crystal  symmetry  system  theory  kinetic energy fraction of the mode localized on a C neighbor at 1.71 Å from the defect B  kinetic energy fraction of the mode localized on a C neighbor at 1.72 Å from the defect B  kinetic energy fraction of the mode localized on a C neighbor at 1.97 Å from the defect B  kinetic energy fraction of the mode localized on a C neighbor at 1.60 Å from the defect B  modal KE fraction on the defect B with the smaller d_min(B–C)
4H-SiC  P63mc  B on Si's site next to B on Si's site, 4H polytype, charge 0, C1 symmetry, local vibrational mode: the 2nd highest of 4, mostly of atoms other than the defect's B and B, in a phonon gap  r²SCAN  0.27  0.17  0.13  0.03  0.02